First-principles data

Calculations on KBSi2O6 (P212121) with PBE yield a calculated smallest direct gap of 5.634 eV.

With PBE0@PBE, we obtain for InAlO3 (R32) a calculated smallest direct gap of 5.235 eV.

With HSE06@PBE, we obtain for zincblende indium(III) phosphide a calculated smallest direct gap of 1.255 eV. In the lab, it shows a band gap of 1.3 eV (sphalerite).

Calculations on Sn2Ge5Si5 (P3m1) with PBE0 (remark: doubtful: the step to a band edge, which was taken from another method's bands, may not hold here) yield a calculated smallest direct gap of 0.732 eV.